{"formula": "copper manganese aluminum telluride CuMn2AlTe4", "sg": "I-42m, tetragonal", "xc": "DFT (r2SCAN)", "mass density [g/cm3]": 5.04, "cohesion energy [eV/atom]": 3.38}